Simulation summary

TiV3Co2AlB12 [Imm2] (compare: mixture) was studied in RPBE against the same mixture relaxed again, where its RPBE formation energy with respect to the mixture of competing phases equals 29 meV atom⁻¹. Within GGA-PBEsol, FePtSi<sub>2</sub> [#31] (remark: the magnetic order is undecided) is found to have a magnetization M of 0.00 μB/atom. Within G₀W₀@r²SCAN (with r²SCAN's spin-orbit coupling added), Mg8GeSi3O16 [Cm] is found to have a minimum vertical band gap from one-shot GW with spin-orbit coupling of 7.66 eV and a calculated E<sub>g</sub>,dir − E<sub>g</sub> (G0W0+SOC) of 0.03 eV. Within PBEsol+DMFT at 600 K with a fixed double counting, CoGa<sub>2</sub>Al [#63] is found to have a magnetic-ion contribution to the states at the poorer edge of the DMFT gap (0 if there is no gap or a wide band sets it) of 0.00 %. Within r²SCAN+rVV10, AgTiO(PO<sub>4</sub>) [#15] (spin-paired calculation) is found to have a calculated band gap E<sub>g</sub> of 1.80 eV. Within r²SCAN, Pd8Si [P4/mmm] (remark: the magnetic order is undecided) is found to have a maximum local magnetic moment of 0.29 Bohr magnetons, a volume magnetization μ<sub>0M</sub> of 0.06 T, an abs(P(E<sub>F</sub>)) of 42 % and an energy of the lowest non-ferromagnetic order relative to the ferromagnetic state of 0.0 meV per magnetic atom. Within r²SCAN, BaTa<sub>3</sub>Zn<sub>5</sub> [#187] (remark: the magnetic order is undecided) is found to have a magnetization M of 0.00 μB/atom. Within r²SCAN, NaCaCo2N2 [P42/nnm] is found to have an enthalpy of formation of -0.36 eV atom⁻¹. Within HSE, GaSbSe [Pm] is found to have a calculated E<sub>g</sub>^dir of 1.37 eV. Tb<sub>9</sub>Er<sub>9</sub>CrFe<sub>2</sub>Te<sub>6</sub> [#189] was studied in r²SCAN, where its enthalpy of formation equals -0.71 eV atom⁻¹. Within PBEsol+DMFT at 600 K, Mg<sub>4</sub>Ti<sub>3</sub>VN<sub>8</sub> [#194] (double counting: following, bands: pbesol, kelvin: 600) is found to have a magnetic-ion contribution to the states at the poorer edge of the DMFT gap (0 if there is no gap or a wide band sets it) of 0.00 %. CoGe2S4 [C2] was studied in r²SCAN, where its atomic volume equals 22.4 Å³ per atom. Within r²SCAN, BaMnGe [#129] is found to have a modulus of rigidity of 23 GPa and a Young's modulus E of 55 GPa. Ca<sub>2</sub>Fe<sub>2</sub>(CO<sub>3</sub>)<sub>5</sub> [#1] was studied in r²SCAN, where its maximum local magnetic moment equals 3.85 Bohr magnetons, its volume magnetization μ<sub>0M</sub> equals 0.00 T and its energy of the lowest non-ferromagnetic order relative to the ferromagnetic state equals -24 meV per magnetic atom. CuCrF<sub>8</sub> [#63] was studied in r²SCAN+U+rVV10 (remark: the magnetic order is undecided), where its magnetization M equals 0.10 μB/atom. Y<sub>2</sub>Cr<sub>3</sub>Si<sub>4</sub> [#63] was studied in r²SCAN, where its atomic volume equals 17.3 Å³ per atom. Within r²SCAN, Ti<sub>3</sub>FeCo<sub>2</sub>N [#227] is found to have an atomic volume of 12.1 Å³ per atom. Within r²SCAN, Li<sub>4</sub>SbN<sub>3</sub> [#73] is found to have a calculated band gap E<sub>g</sub> of 2.18 eV. L12 Fe<sub>3</sub>Al was studied in r²SCAN, where its atomic volume equals 12.1 Å³ per atom. Within r²SCAN, Na2Be2Ni7ScAl12O36 [P1] (remark: the magnetic order is undecided) is found to have a magnetization M of 0.02 μB/atom. Sc<sub>3</sub>Se<sub>5</sub> [#63] was studied in r²SCAN+rVV10, where its density equals 4.44 g/cc, its decomposition energy ΔE<sub>d</sub> (compound minus competing phases) equals 170 meV atom⁻¹ and its cohesive energy (E<sub>coh</sub>) equals 4.95 eV atom⁻¹. Within r²SCAN+U, Ho<sub>2</sub>CrO<sub>5</sub> [#15] is found to have an enthalpy of formation of -3.28 eV atom⁻¹. RbAgFeF<sub>6</sub> [#66] (transition: Néel) was studied in r²SCAN+U linear response, where its mean-field T_N from linear-response exchange constants equals 474 K, its θ<sub>CW</sub> (linear response) equals -186 K, its width of the magnon spectrum calculated by linear response equals 534 meV and its magnon velocity v<sub>m</sub> calculated by the linear-response method equals 28.4 km/s. Within r²SCAN+rVV10, TaPtTe<sub>3</sub> [#11] is found to have a magnetization M of 0.00 μB/atom.